First-principles data

With r2SCAN, we obtain for triclinic gadolinium disilicate an average Bader volume of Gd of 14.3 Å3, an average Bader volume of Si of 2.8 Å3 and an average Bader volume of O of 14.5 Å3. Calculations on tetragonal BNi$_{2}$RuY (P4/mmm, no. 123) with r2SCAN yield an average Bader volume of Y of 13.3 Å3, an average Bader volume of Ni of 13.5 Å3, an average Bader volume of Ru of 17.9 Å3 and an average Bader volume of B of 7.8 Å3.